Simulation summary

At the transition-state theory on r2SCAN+rVV10 level, the reaction MoOCl4 → MoOCl3* + Cl* at a full inhibitor layer of ethanol (bound by EtOH → C2H5O* + ½ H2; 5.9 per nm²) on clean Mo(110) surface (1.54 nm² cell, gas at 10 Pa) (remark: not checked against measurements; an upper limit; the inhibitors move aside, over an unknown barrier; with estimated vibrations) shows a log10 of the reaction probability at 400 °C of 0.0.

According to transition-state theory on rev-vdW-DF2//r2SCAN+rVV10, the reaction Mo(NtBu)2(NMe2)2 → Mo(NtBu)2(NMe2)* + NMe2* (Mo(NtBu)2(NMe2)2 = bis(tert-butylimido)bis(dimethylamido)molybdenum) at a full inhibitor layer of acetylacetone (enol) (bound by Hacac → C5H7O2* + ½ H2; 3.4 per nm²) on bare (100) face of TiN (1.78 nm² cell, gas at 10 Pa) (remark: not checked against measurements; from a constrained structure, not a true saddle; with estimated vibrations) has a log10 of the reaction probability at 250 °C of -47.1.